Formula; Symmetry; Case; Functional; Remark; Result
the reaction Zr(CH3O)(MeCp)2(CH3)* + H* → Zr(MeCp)2(CH3)* + CH3OH* on Al-terminated D023-ZrAl3(110); -; -; rev-vdW-DF2; this method puts whole depositions too far uphill; reaction energy (each species adsorbed separately) 0.70 eV
amorphous-phase ZnSnO₃; -; reaction Zn-O + H2O → Zn-OH + H-O of one molecule with one Zn-O bond, at one 2.01 Å bond picked for a low transition state, with the attacked Zn bonded to 4 O, and the leaving O to 2 Sn and 1 Zn at angles of 98° and 132° to the bond; rev-vdW-DF2 on r2SCAN+rVV10 geometries; "not checked against measurements; a learned potential made the glass; other bonds change too; the search is unsure in glasses with a metal; includes a lasting rearrangement of the glass"; energy of the molecule beside the bond before it reacts (relative to the free gas and the empty glass) -0.13 eV
elemental silicon (Si); No. 227; substitutional Hf on the Si site at the 30° Shockley partial dislocation, Burgers vector 1/6⟨112⟩, line along ⟨110⟩, glide plane (111), core structure: glide set, with its core atoms paired along the line, one defect per 15.4 Å of line; r2SCAN; this method missed its lab check; binding energy to the dislocation (positive if they attract, charge 0) 1.12 eV
fluorinated wurtzite ZnO(10-10), with 11.9 F per nm²; -; "band of the antisymmetric Zn-F stretch of F bonded to three Zn (mixed with the skeletal bend at Zn bonded to four F and O; skeletal bend at Zn bonded to two F and two O; 10 modes per cell), 1.3 nm² cell"; r2SCAN+rVV10; "such values missed their lab check in r2SCAN+rVV10; less sure, as it couples to atoms that were held"; "harmonic wavenumber of the band's lowest mode 318 cm-1; harmonic wavenumber of the band's highest mode 418 cm-1; harmonic wavenumber (as seen by a field normal to the surface) 321 cm-1; harmonic wavenumber (as seen by a field parallel to the surface) 374 cm-1"
Nb_Al defect 4.2 Å beneath the Al/Ni-terminated (110) surface of NiAl; -; -; r2SCAN+rVV10 on rescaled rev-vdW-DF2 geometries; the same calculation in rev-vdW-DF2 missed its lab check on pure metals; substitution energy (Nb taken from solid Nb, Al returned to solid Al) 1.65 eV
amorphous W₆₄B₂₀N₁₆ with one W atom replaced by Ge; -; mean over sites; PBEsol on r2SCAN geometries; "not checked against measurements; a learned potential made the glass"; substitution energy (against bulk Ge and bulk W) 1.14 eV
fifth transition state in the aqueous cleavage of the Si-O bond of SiF3-OZr(OH)3 (a cluster model of a silicate of Zr) by HF; -; "3 further explicit waters, etchant at 1 mol/L, associative path; at this point: Si-O breaks"; B3LYP-D4/C-PCM; -; "Si-O distance (bond to the leaving group) 2.739 Å; magnitude of the imaginary frequency 84 cm-1"
zinc-blende InP; F-43m; Ga on P's site, charge +3, spin 1/2, about Cs symmetry, nucleus: In with 3 P at 2.51 to 2.56 Å and 1 Ga at 2.78 Å, 2.78 Å from the atom with the most spin, mean of 2 alike; HSE06; "this charge is never the stable one; the isotropic part lacks core polarization"; "isotropic ¹¹⁵In hyperfine coupling a 258 MHz; axial ¹¹⁵In hyperfine coupling b (A∥ = a + 2b) 66.8 MHz"
ordered Ga₀.₅Al₀.₅Sb; No. 115; boron substituting for antimony (B_{Sb}), an ordered alloy, with the pure elements as reservoirs; r2SCAN+rVV10 with HSE06 band edges; not checked against measurements; "formation energy with Fermi level in mid gap 2.17 eV; most stable charge with Fermi level in mid gap -2 e"
(0001) surface of fluorinated α-Al₂O₃, 15.3 F atoms/nm²; -; ligand transfer F* + GaCl3 → Cl* + GaFCl2, which hands Cl to a top Al atom (originally bonded to 3 O and 3 F), 1.37 nm² cell; ωB97M-V//r2SCAN+rVV10; "not checked against measurements; a surface atom is also pulled from its site"; reaction energy (from the separated reactants to the adsorbed products, before desorption) 1.52 eV
polar orthorhombic (Pca21) HfO2 with Sc on 6.25% of the cation sites and compensating vacancies on 1.56% of the O sites; -; clamped to the polar phase's (001) plane at 0% biaxial strain, in its own lowest orientation, one quasi-random Hf30Sc2O63 cell; PBEsol; not checked against measurements; "shortest edge of the pseudocubic cell 5.017 Å; middle edge of the pseudocubic cell 5.053 Å; longest edge of the pseudocubic cell 5.221 Å"
titanium mononitride (TiN); No. 225; nickel diffusion via vacancies, on Ti's site, paired with a vacancy of Ti; r2SCAN; this method missed its lab check; activation energy of diffusion at a fixed vacancy concentration 2.89 eV
Rh(CH₂CHCH₂)₃ adsorbed on Rh(211) with an O precoverage of 7.9 nm⁻²; -; 1.78 nm² cell; optB88-vdW//rev-vdW-DF2; "the same calculation in rev-vdW-DF2 missed its lab check on clean surfaces; an adsorbed state may be short-lived; it may split as it lands; it binds differently on the clean surface"; change in adsorption energy from the clean surface (positive if weaker) 2.17 eV
the reaction SiHCl3* → SiHCl2* + Cl* on Ni-terminated δ-Ni2Si(100) (axes b < a < c) precovered with 5.7 CO per nm²; -; 1.05 nm² cell; RPBE//rev-vdW-DF2; "the layer rearranges into a higher form than its reference, and a lower one may exist; it may split as it lands; the saddle has no imaginary mode on a rigid slab; the barrier may be too low, as DFT didn't follow the whole path; the reactant is unbound in this method, so this means little"; activation barrier from the adsorbed reactant 0.67 eV
wurtzite gallium(III) nitride; -; manganese substituting for gallium adjacent to aluminum substituting for gallium (Mn_{Ga}–Al_{Ga}), charge 0, spin 2, about Cs symmetry; r2SCAN on HSE06 geometries; -; "net spin on all the Al atoms 0.01 electrons; net spin on all the Ga atoms 0.11 electrons; net spin on all the Mn atoms 3.72 electrons; net spin on all the N atoms 0.15 electrons"
amorphous indium zinc oxide with an atomic In:Zn ratio of 1:2; -; "O atom (neighbours Zn at 1.94 Å (which has 4 O), In at 2.14 Å (5 O), In at 2.19 Å (6 O), Zn at 2.50 Å (4 O); 2.73 Å from the defect) at interstitial H (charge -1; as H on metal; nearest metals Zn at 1.6 Å, Zn at 1.7 Å, Zn at 3.2 Å, Zn at 3.2 Å and Zn at 3.2 Å)"; LAK on r2SCAN geometries; "such values missed their lab check; a learned potential made the glass; usually not the lowest form at this charge"; "quadrupole coupling C_Q of ¹⁷O -2.17 MHz; field-gradient asymmetry η 0.68"
amorphous solid Sc₂Al; -; melt-quenched; r2SCAN on PBEsol geometries; a learned potential made the glass; "density of states at the Fermi level 1.0 states/(eV atom); energy above the P63/mmc crystal 0.171 eV/atom"
anatase TiO2 (I41/amd) with Ta on 3.12% of the Ti sites (9.1×10²⁰ cm⁻³); -; periodic array of neutral dopants, at the undoped r2SCAN lattice, no spin-orbit coupling; LAK on r2SCAN geometries; the same calculation in HSE06 missed its lab check; "calculated change in the band gap (undoped host with as many electrons in jellium) 0.041 eV; optical effective mass (undoped host with as many electrons in jellium) 0.906 m_e; unscreened plasma energy (undoped host with as many electrons in jellium) 1.18 eV"
product complex of the gas-phase silylation TaH3Cp2 + SiH4 → TaH3(SiH3)Cp + CpH; -; singlet; ωB97X-D3(BJ); -; "Ta-C distance (bond that the reaction breaks) 2.28 Å; Ta-C Mayer bond order (bond that the reaction breaks) 2.40; H-Si distance (bond that the reaction breaks) 2.99 Å; H-Si Mayer bond order (bond that the reaction breaks) 0.00; Ta-Si distance (bond that the reaction forms) 2.70 Å; Ta-Si Mayer bond order (bond that the reaction forms) 0.46"
amorphous SiO₂ with a surface F coverage of 4.1 nm⁻²; -; "etch step (*O)SiF3 + ClF3(g) → *OClF2 + SiF4(g) (ClF3 breaking the last Si-O back bond; once the site has reacted with 2 HF), at the Si that starts bonded to F at 1.56, F at 1.57, F at 1.57 and O at 1.60 Å, whose 1.60 Å bond breaks, 1.45 nm² cell"; rev-vdW-DF2//r2SCAN+rVV10; "r2SCAN+rVV10 missed its lab check on barriers; a lower path may exist; one patch of a glass that a learned potential made; one site of one small amorphous model; the surface is metastable, as it has a lower form"; "activation barrier (from the adsorbed state) 1.25 eV; transition-state energy (relative to the separated reactants) 0.79 eV; reverse barrier (from the adsorbed products) 0.75 eV"
aqueous cleavage of the Zn-O bond of Zn(OH)(H2O)2-OZn(OH)(H2O)2 (a cluster model of an oxide of In, Ga, Zn or Sn, such as IGZO or ITO) by HF2⁻ with NH4⁺; -; 3 further explicit waters, etchant at 1 mol/L, its parts already together, a path on which the metal first binds the new group; LC-ωPBE-D3(BJ)/SMD//B3LYP-D4; "this method missed its lab check; includes the metal's uptake of water; the metal may hold too few waters; forms with a further bridge, which can be much lower, were left out"; "Gibbs energy of the reactant complex relative to the separated reactants (25 °C) -28.0 kJ/mol; Gibbs energy of the first transition state relative to the separated reactants (Zn-F forms, 25 °C) -14.4 kJ/mol; Gibbs energy of the second transition state relative to the separated reactants (Zn-O breaks, 25 °C) -1.3 kJ/mol; Gibbs energy of the product complex relative to the separated reactants (25 °C) -24.4 kJ/mol"
purple gold (AuAl₂); No. 225; gallium diffusion via vacancies, on Al's site, paired with a vacancy of Al; RPBE on r2SCAN geometries; "not checked against measurements; activation energies built on it missed their lab check"; "migration barrier (in all three dimensions) 0.87 eV; top of the highest hop in which the guest moves (above the lowest guest-vacancy pair) 0.62 eV"
cleavage of Si₃H₈* into SiH₃SiH₂SiH₂* + H* on a CoSi₂(111) slab terminated by Si and pre-covered by 1.3 diisopropylacetamidinate per nm²; -; 1.49 nm² cell, iPr-amd: N,N'-diisopropylacetamidinate; harmonic transition-state theory on RPBE//rev-vdW-DF2; the reactant is unbound in this method, so this means little; "log10 of the forward rate constant in s⁻¹ (200 °C) -4.9; log10 of the forward rate constant in s⁻¹ (300 °C) -2.0; log10 of the forward rate constant in s⁻¹ (400 °C) 0.0"
a-InGaZnO₄ at a low density of 5.24 g/cm³; -; "Ga atom (neighbours O at 1.82, 1.90, 1.91 and 2.31 Å; H at 1.64 Å; nearest metal In at 3.02 Å; 1.64 Å from the defect) at an O vacancy holding two H (charge 0; as two H on metals; the missing O was bonded to 1 In, 1 Ga and 1 Zn; nearest metals Ga at 1.7 Å, Zn at 2.0 Å, In at 2.6 Å, Zn at 3.0 Å and In at 3.6 Å)"; r2SCAN ΔSCF; "not checked against measurements; a learned potential made the glass; includes a lasting rearrangement of the glass"; core-level Ga 2p binding-energy shift (relative to its element's mean in the defect-free film) 0.27 eV
C; Fd-3m; W on C's site, net spin 1 μB at charge -1 and 0 μB at charge -2, in a metastable form at charge -1; DD-r2SCAN; such values missed their lab check; "vertical emission energy if radiative (electron capture at charge -1) 1.78 eV; vertical photoionization energy (electron release from charge -2) 2.53 eV; vertical emission energy if radiative (hole capture at charge -2) 3.06 eV; vertical photoionization energy (hole release from charge -1) 3.81 eV"
water attack on Si(SiH₃)₃-H (a cluster analogue of silicon) with Si–H bond rupture in aqueous media; -; 4 further explicit waters, in pure water, associative path; LC-ωPBE-D3(BJ)/SMD//B3LYP-D4; this method missed its lab check; "Gibbs energy barrier at 25 °C (largest rise from the reactants or any minimum reached first) 127.3 kJ/mol; log10 of the Eyring rate per bond in s⁻¹ (25 °C, in pure water) -9.5"
Si–O bond cleavage in Si(OSiH₃)₃-OSiH₃ (SiO₂ cluster model) by two HF molecules in aqueous solution; -; 3 further explicit waters, etchant at 1 mol/L, its parts already together, associative path; r2SCAN-D4/SMD//B3LYP-D4; this method missed its lab check; "Gibbs energy of the reactant complex relative to the separated reactants (25 °C) 32.8 kJ/mol; Gibbs energy of the first transition state relative to the separated reactants (Si-F forms and H transfer, 25 °C) 62.0 kJ/mol; Gibbs energy of the first intermediate relative to the separated reactants (adduct, 25 °C) 56.8 kJ/mol; Gibbs energy of the second intermediate relative to the separated reactants (adduct, 25 °C) 51.6 kJ/mol; Gibbs energy of the third intermediate relative to the separated reactants (adduct, 25 °C) 55.8 kJ/mol; Gibbs energy of the third transition state relative to the separated reactants (Si-O breaks, 25 °C) 57.4 kJ/mol"
Cu adatom on single-layer 1T-ZrS₂; -; -; PBEsol; the same calculation in r2SCAN+rVV10 missed its lab check on barriers; hopping diffusion barrier in the easiest direction 0.682 eV
titanium monoaluminide (TiAl); No. 123; chlorine hopping between interstitial positions, in the fastest direction, along [001]; RPBE + harmonic transition-state theory on rescaled r2SCAN geometries and vibrations; "not checked against measurements; run without spin, though r2SCAN would give the crystal moments; most of the impurity would be trapped at vacancies, so a measured diffusivity would be lower"; "log10 of the diffusivity in m²/s (100 °C) -26.6; log10 of the diffusivity in m²/s (400 °C) -17.2; log10 of the diffusivity in m²/s (800 °C) -12.9; activation energy of diffusion (Arrhenius slope at 400 °C) 1.55 eV; log10 of the diffusion prefactor D0 in m²/s (400 °C) -5.6"
α-quartz GeO2; P3121; Cr on Ge's site; HSE06; this method missed its lab check on levels; classical barrier to nonradiative capture (electron capture at charge +1) 1.42 eV
ordered Hf₀.₅Zr₀.₅O₂; No. 7; missing oxygen atom adjacent to scandium substituting for hafnium (v_{O}–Sc_{Hf}), on the O site with 2 Hf + 2 Zr neighbours at a mean 2.19 Å, net spin 1 μB at charge -2 and 0 μB at charge -3, in a metastable form at charge -3; r2SCAN; "the pair isn't bound at some charges; one charge would lose its carrier to a band; such energies were too low in their lab check"; vertical photoionization energy (electron release from charge -3) 0.38 eV
magnesia (MgO); No. 225; missing magnesium atom adjacent to gallium substituting for magnesium (v_{Mg}–Ga_{Mg}), charge +1, spin 1, about C2v symmetry, nucleus: Mg with 6 O at 2.04 to 2.15 Å, 2.15 Å from the atom with the most spin, mean of 4 alike; DD-PBE0 on HSE06 geometries; the isotropic part lacks core polarization; "isotropic ²⁵Mg hyperfine coupling a 1.07 MHz; axial ²⁵Mg hyperfine coupling b (A∥ = a + 2b) -0.12 MHz"